Computed values

* 4H-CSi in P63mc, B incorporated on the Si sublattice neighboring F incorporated on the C sublattice, 4H polytype, charge +1, spin 1/2, on the hexagonal site of Si and the quasi-cubic site of C, about C1 symmetry, nucleus: Si with 3 C at 1.84 to 1.85 Å, with the most spin: HSE06 (remark: this charge is never the stable one) ∫(ρ↑ − ρ↓) dV over the atom's Voronoi cell 0.411 electrons, local s-channel spin population (PAW-sphere projection) 0.032 electrons, p-projected spin magnetization within the atom's PAW sphere 0.177 electrons
* HfZrO4 in Pc, Al on Zr's site next to interstitial H, polar orthorhombic phase, Hf and Zr in alternate (001) planes, charge -1, spin 1/2, about C1 symmetry, nucleus: Zr with 7 O at 2.09 to 2.48 Å, with the most spin: DD-PBE0 on HSE06 geometries (remark: this charge is never the stable one) ∫(ρ↑ − ρ↓) dV over the atom's Voronoi cell 0.455 electrons
* baddeleyite-type HfO2, F incorporated on the O sublattice neighboring In incorporated on the Hf sublattice, charge -1, spin 1/2, on the O site with 3 Hf at a mean 2.08 Å, about C1 symmetry, nucleus: Hf with 7 O at 2.06 to 2.24 Å, 4.01 Å from the atom with the most spin: PBEsol on HSE06 geometries (remark: this charge is never the stable one) ∫(ρ↑ − ρ↓) dV over the atom's Voronoi cell 0.018 electrons
* monoclinic O2Zr in P21/c, F incorporated on the O sublattice neighboring Sr incorporated on the Zr sublattice, charge 0, spin 1/2, on the O site with 3 Zr at a mean 2.09 Å, about C1 symmetry, nucleus: F with 2 Zr at 2.09 to 2.23 Å and 1 Sr at 2.30 Å, part of the defect, 3.1 Å from the atom with the most spin: HSE06 (remark: this charge is never the stable one) ∫(ρ↑ − ρ↓) dV over the atom's Voronoi cell 0.000 electrons